DFT results

crystal & space group & method & net magnetic moment μ [μB/atom] \\
\hline
Gd$_2$SrK$_7$B$_{15}$O$_{30}$ & No. 155 & r²SCAN & 0.25 \\
MgCa$_2$Ge$_2$ & No. 127 & r²SCAN & 0.08 \\
Co$_6$HfSi$_4$ & No. 187 & r²SCAN & 0.00 \\
ZrMnTe$_4$ & No. 10 & r2SCAN+rVV10 & 0.54 \\
Sr2YBiCu2O7 & Ima2 & r2SCAN+U & 0.00 \\
Pd$_3$PuK$_2$H$_{12}$ & No. 166 & r²SCAN & 0.30 \\
CuPt$_9$Pd$_2$ & No. 123 & r²SCAN & 0.05 \\
NaCe3Br8 & R-3m & r2SCAN+U & 0.42 \\
Co$_8$Zr$_3$Hf & No. 160 & r²SCAN & 0.68 \\
Cs2NpCl4F2 & C2/m & r2SCAN+rVV10 & 0.33 \\
PdMn$_4$Ta$_5$ & No. 123 & r²SCAN & 0.00 \\
NaRbN$_4$ & No. 141 & r²SCAN & 0.28 \\
SnGaV & No. 62 & r²SCAN & 0.00 \\
Al$_2$Au$_4$AgMn & No. 166 & r²SCAN & 0.00 \\
Au$_2$GdSi$_2$ & No. 139 & r²SCAN & 0.00 \\
MnPt6Zn5 & Cmmm & r²SCAN & 0.00 \\
Ir$_6$Ni$_5$Fe & No. 71 & r²SCAN & 0.15 \\
PdNiMn$_6$N$_2$ & No. 123 & r²SCAN & 0.03 \\
MnMoP & No. 62 & r²SCAN & 0.00 \\
ScFeP & P21/m & r²SCAN & 0.67 \\
CuHF$_3$ & No. 14 & r²SCAN & 0.00 \\
Ba4IrAu & C2/c & r2SCAN+rVV10 & 0.08 \\
Heusler MnRh$_2$Si & - & r²SCAN & 1.25 \\
FeCu$_2$K$_3$F$_9$ & No. 164 & r2SCAN+U & 0.20 \\
ZrCrO$_4$ & No. 13 & r2SCAN+U & 0.00 \\
Mn$_2$Li$_2$Br$_7$ & No. 12 & r2SCAN+U+rVV10 & 0.00 \\
Ti$_3$InSe$_6$ & No. 164 & r2SCAN+rVV10 & 0.00 \\
Mn$_3$Ca$_4$SbO$_{12}$ & No. 2 & r2SCAN+U & 0.50 \\
Co$_2$Y$_2$SiC & No. 71 & r²SCAN & 0.00 \\
C$_{12}$H$_{14}$Cl$_6$N$_2$Pu & No. 2 & r2SCAN+rVV10 & 0.11 \\
ZnCr$_4$GeC$_2$ & No. 187 & r²SCAN & 0.07 \\
TcMgCl$_6$ & No. 12 & r2SCAN+rVV10 & 0.00 \\